Computed values

| compound | symmetry | case | theory | remark | result |
|---|---|---|---|---|---|
| alpha-Al2O3 | R-3c | Pt_i defect, charge +1, spin 1/2, about C1 symmetry, nucleus: Pt with 5 O at 2.02 to 2.31 Å and 1 Al at 2.19 Å, part of the defect and with the most spin | DD-PBE0 on HSE06 geometries | transition-metal guests' couplings missed their lab check; much of the isotropic part may be the PAW potential's error; the orbital term is left out, and may be large | isotropic hfcc for ¹⁹⁵Pt -2472 MHz |
| (0001) surface of β-Si3N4 covered with NH2 (6.0 nm⁻²) and NH (6.0 nm⁻²) | - | reaction N-H* + Nb(OEt)5 → N-Nb(OEt)4* + EtOH (first ligand exchange), 1.50 nm² supercell | transition-state theory on r2SCAN+rVV10 | this method missed its lab check on barriers; the products lie above the transition state | common logarithm of the rate coefficient in s⁻¹ for reaction from the adsorbed state at T = 100 °C 2.9; common logarithm of the rate coefficient in s⁻¹ for reaction from the adsorbed state at T = 200 °C 5.0; common logarithm of the rate coefficient in s⁻¹ for reaction from the adsorbed state at T = 300 °C 6.4; common logarithm of the rate coefficient in s⁻¹ for reaction from the adsorbed state at T = 400 °C 7.3 |
| GaAs | F-43m | Mn on Ga's site at the perfect screw dislocation, Burgers vector 1/2⟨110⟩, line along ⟨110⟩, core structure: glide set, reconstructed with a double period, one defect per 16.0 Å of line | dielectric-dependent r2SCAN hybrid on r2SCAN geometries | the same calculation in r2SCAN missed its lab check in Si | dislocation binding energy of the defect with charge -1, positive if attractive 0.50 eV |
| aqueous cleavage of the Si-O bond of Si(OH)2-O in the ring Si(OH)2O(SiH2O) (a cluster model of strained SiO2) by HF2⁻ with NH4⁺ | - | associative reaction path, 1 M etchant as a preformed complex, 3 added explicit waters | ωB97M-V/SMD//B3LYP-D4 | this method missed its lab check | gas-phase electronic contribution to ΔG‡ at 25 °C -2.9 kJ/mol; continuum solvation contribution to the Gibbs energy of activation at 25 °C -36.2 kJ/mol; zero-point energy contribution to the Gibbs free energy of activation at 25 °C 8.2 kJ/mol; thermal correction to ΔH‡ at 25 °C (ZPE not included) -1.8 kJ/mol; activation entropy term −TΔS‡ at 25 °C 55.7 kJ/mol |
| polar orthorhombic ZrO2 (space group 29) with cation-site Zn at 3.12% and compensating O vacancies on 1.56% of the O sublattice | - | (001) film biaxially strained by +2%, one Zr31ZnO63 SQS, P reversal in 32 f.u., lowest path found, path unconstrained | r2SCAN meta-GGA | not checked against measurements; the path passes a structure below both polar states | polarization switching barrier 9.1 meV per formula unit |
| the first intermediate in the aqueous cleavage of the Ge-Ge bond of Ge(OGeH3)(GeH3)2-GeH3 (a cluster model of germanium under its native oxide) by water | - | 3 further explicit waters, in pure water, associative path; at this point: adduct | ωB97M-V/SMD//B3LYP-D4 | - | Wiberg bond index of the Ge–Ge bond to the leaving group 0.76; net atomic charge of the germanium centre from intrinsic atomic orbitals 0.61 e; partial charge on the leaving germanium from intrinsic atomic orbital analysis 0.04 e |
| TiN | Fm-3m | randomly placed Ta atoms on Ti sites, 2.9 per 100 lattice sites, or 6% of the Ti sites | r2SCAN on PBEsol geometries | - | approximate relative contribution of titanium to the PDOS at E_F 84 %; approximate relative contribution of nitrogen to the PDOS at E_F 12 %; approximate relative contribution of tantalum to the PDOS at E_F 4 % |
| polar orthorhombic Hf0.5Zr0.5O2 (space group 29) with cation-site Ho at 18.8% and compensating O vacancies on 4.69% of the O sublattice | - | mechanically free, single Hf13Zr13Ho6O61 SQS, monodomain, long axis as 1, polarization as 3, sign of P taken from the fluorite reference | r2SCAN+rVV10 | not checked against measurements; the polar phase is strongly distorted; a more distorted form of the stress-free polar phase is lower | e31 0.78 C/m2; e32 -0.31 C/m2; e15 0.23 C/m2; e24 0.43 C/m2 |